Computed values

SrRh₄P₃ (P4/mmm), S on the P site (4-fold site), 1 in 12 by rev-vdW-DF2 → density of states N(E) averaged over approximately EF ± 0.4 eV 0.389 states/eV per atom
Al₄P₂AsSb (Amm2), neutral antisite As on the Sb sublattice, 48-atom cell by HSE06 → theoretical largest energy gap near the Fermi level 1.253 eV, theoretical energy of the lowest unoccupied state relative to the highest occupied state 1.253 eV
langasite-type Ba₃Fe₃Si₂TaO₁₄, neutral vacant Fe site, 46-atom cell by HSE06 (remark: not the ground state) → average outward movement of the atoms coordinating the defect site 0.202 Å, largest atomic shift in the host crystal 0.830 Å
AgAl5 (P-3m1), (10-10) surface, 7.4 Å film by r2SCAN (remark: doubtful) → density of states N(E) averaged over approximately EF ± 0.2 eV 0.341 states/eV per atom
AgCuCdSnSe₄ (I4̄), Cl on the Se site, 1 in 20 by r2SCAN+rVV10 (remark: doubtful) → substitution energy E_sub -0.24 eV
Hf₃MnPd₂ (P4mm) by r2SCAN → density of states N(E) averaged over approximately EF ± 0.4 eV 0.604 states/eV per atom, spin polarisation near the Fermi level -6.76 %, max. atomic spin moment ms 3.837 Bohr magnetons
ZrNbMn4 (P-3m1) by r2SCAN (remark: doubtful: the cells may be in different spin or electronic states, so their differences needn't come from the stated change) → length of lattice vector a 5.182 Å, cell parameter along the c axis 8.065 Å, crystallographic density Dx 7.151 g cm⁻³, average nearest-neighbor distance 2.630 Å, avg. distance from Zr to its 16 NNs 3.044 Å
L12 TiAl₃(111) (Pm3̄m), 6.8 Å film by LDA (VWN) → density of states N(E) averaged over approximately EF ± 0.2 eV 0.589 states/eV per atom
Mg₂Zn₃Al₂(010) (C2/m), 10.2 Å film by r2SCAN+D4 → workfunction 4.19 eV
Ta₂PtAl₃(101̄0) (P6₃/mmc), 4.5 Å film by r2SCAN → surface energy per unit area 2.28 J/m^2
Sc₂IrPd₃Si₄ (P4̄m2), neutral vacant Si site (site 2 of 3), 40-atom cell by HSE06 → density of states N(E) averaged over approximately EF ± 0.4 eV 0.343 states/eV per atom
ZrTaIr₂(110) (P4/mmm), 4.2 Å film by PET-OMAD-S (machine-learned potential) → surface energy per unit area 2.31 J/m^2
BaMgCu₂Si₂ (P3̄m1) by PBEsol → ΔHf -0.30 eV atom⁻¹
Si₂SeS (P1) by TPSSh → theoretical E_gap 0.89 eV
HfIrRhNi (Pmmm), neutral antisite Ni on the Ir sublattice, 32-atom cell, from the pure elements by r2SCAN+rVV10 → formation energy E_f 0.46 eV
Li₆AgPdGa₄Al₆ (P6̄2m) by HSE06 → V/N 15.8 Å3/atom
TeSe₂ (R3̄m), 2D slab, 5 layers by r2SCAN+D3(BJ) → electron affinity χ 5.26 eV
Mo₂WPt₆Ni₃ (Cmmm) by r2SCAN → ΔHf -0.21 eV atom⁻¹
BaPd₄SnP₂ (P4/mmm), neutral antisite P on the Sn sublattice, 32-atom cell, from the pure elements by HSE06 (remark: doubtful: it includes the strain energy of another functional's geometry) → formation energy E_f 0.74 eV
Co₂Ni₂InSnSb₂ (Pmm2) by r2SCAN+rVV10 → V/N 16.7 Å3/atom
Hf₂ZrC₂N (P3m1), Mo on the Hf site (next to 3 C and 3 N), 1 in 8 by PBEsol+DMFT → largest paramagnetic-state d-shell local moment at long times 0.243 Bohr magnetons, max. instantaneous d moment 1.764 Bohr magnetons
Sr3CaSn2O8 (Amm2) by HSE06 (remark: doubtful: the cell and its end members may not have kept one structure) → E_mix (ref. Sr₂SnO₄ and Ca₂SnO₄, both I4/mmm) 6.751 meV per atom
Ca2MgZnBi4 (I-4m2), neutral Zn-on-Bi antisite (4-fold site), 32-atom cell by r2SCAN → average outward movement of the atoms coordinating the defect site -0.213 Å, largest atomic shift in the host crystal 0.348 Å
Cs2Cd2OSe2 (C2/m), (010) surface, 8.7 Å film by EV93 → electron affinity χ 2.20 eV